crystal & case & method & bond length r(H–As) at the defect centre (64-site cell, one-point Brillouin-zone sampling) [angstrom] \\
\hline
CuAu-I ordered GaInAs$_{2}$ & H–Zn defect pair ($\mathrm{H_{i}}$–$\mathrm{Zn_{Ga}}$), In and Ga in alternate (001) planes (the real alloy is mostly random), charge 0, Cs symmetry & RPBE at r2SCAN's lattice & 1.541 \\